Computed values

Formula	Symmetry	Theory	Result
AuInZrS3	Cmcm	r2SCAN	number of electrons in occupied 3p states per S atom 4.7; S 3p-band center vs. VBM (occupied states) -3.54 eV
C4H9ClN2	C2/c	r2SCAN+rVV10	number of electrons in occupied 2p states per C atom 2.8; C 2p-band center vs. VBM (occupied states) -4.62 eV; number of electrons in occupied 1s states per H atom 0.6; H 1s-band center vs. VBM (occupied states) -6.31 eV; number of electrons in occupied 2p states per N atom 4.1; N 2p-band center vs. VBM (occupied states) -5.33 eV
triclinic BaAsF5	P-1	r2SCAN	number of electrons in occupied 2p states per F atom 5.7; F 2p-band center vs. VBM (occupied states) -2.76 eV
monoclinic Fr2Tl3F5	C2/m	r2SCAN	number of electrons in occupied 6s states per Tl atom 1.8; Tl 6s-band center vs. VBM (occupied states) -2.92 eV; number of electrons in occupied 6p states per Tl atom 0.6; Tl 6p-band center vs. VBM (occupied states) -3.25 eV; number of electrons in occupied 2p states per F atom 5.7; F 2p-band center vs. VBM (occupied states) -2.30 eV
Nb2VMo8	P1	r2SCAN	number of electrons in occupied 4d states per Nb atom 4.2; band center ε_4d − E_F of occupied Nb states -2.36 eV; number of electrons in occupied 3d states per V atom 3.8; band center ε_3d − E_F of occupied V states -1.60 eV; number of electrons in occupied 4d states per Mo atom 5.2; band center ε_4d − E_F of occupied Mo states -2.61 eV
tetragonal YPaGe2O8	I-4m2	r2SCAN	number of electrons in occupied 4d states per Y atom 1.1; Y 4d-band center vs. VBM (occupied states) -2.36 eV; number of electrons in occupied 6d states per Pa atom 1.5; Pa 6d-band center vs. VBM (occupied states) -3.03 eV; number of electrons in occupied 5f states per Pa atom 1.4; Pa 5f-band center vs. VBM (occupied states) -1.76 eV
monoclinic SbTe3	C2/m	r2SCAN+rVV10	number of electrons in occupied 5p states per Te atom 4.0; band center ε_5p − E_F of occupied Te states -3.32 eV
BaSc2Ge3O10	P21/m	r2SCAN	number of electrons in occupied 4p states per Ge atom 1.0; Ge 4p-band center vs. VBM (occupied states) -3.74 eV; number of electrons in occupied 2p states per O atom 5.1; O 2p-band center vs. VBM (occupied states) -2.02 eV